DFT results

Ta4AlC3 MAX phase was studied in DFT (LDA), where its density of states within about 0.4 eV of the Fermi level equals 0.317 states/eV per atom. Within r2SCAN+rVV10, IrCo2Al(110) surface in P4/mmm (5.5 Å thick) is found to have a largest spin moment on one atom of 1.860 μB. As at the Si position in Ir3NiSi2 in P-4m2 (1/8 substitution) was studied in DFT-PBEsol, where its density of states within about 0.4 eV of the Fermi level equals 0.592 states/eV per atom. Within DFT-PBEsol, a neutral Hf vacancy (site 1 of 3) in Hf5TiC2N4 in P-3m1 (36-atom cell, from the pure elements) is found to have a formation energy of 5.67 eV. praseodymium chromate(V) in I4_1/amd was studied in DFT-PBEsol, where its net magnetic moment equals 0.50 μB/atom. HgZn4Te5(100) surface in Imm2 (8.7 Å thick) was studied in DFT (LDA), where its ionization energy equals 5.34 eV. Within DFT-HSE06, Ge at the Si position (next to 4 Pt, 3 Si and 3 Ti) in TiPtSi2 in Pmn2_1 (1/16 substitution) is found to have a density of states within about 0.4 eV of the Fermi level of 0.335 states/eV per atom. Ni4Al in I4/m was studied in EAM (force field) (remark: without LO-TO splitting), where its highest zone-center phonon frequency equals 346 cm-1. Mn2Fe4Ni in R-3m was studied in DFT-PBEsol, where its density of states within about 0.2 eV of the Fermi level equals 1.516 states/eV per atom. Mg2Sc3Hf in P4/mmm was studied in DFT-r2SCAN, where its volume equals 23.4 Å³/atom. HfPtGe(001) surface in Pnma (19.1 Å thick) was studied in HISS+SOC, where its surface energy equals 2.43 J/m2. MoPO4F in C2/c was studied in DFT-PBEsol, where its density of states within about 0.4 eV of the Fermi level equals 0.313 states/eV per atom and its spin polarisation near the Fermi level equals 98.68 %.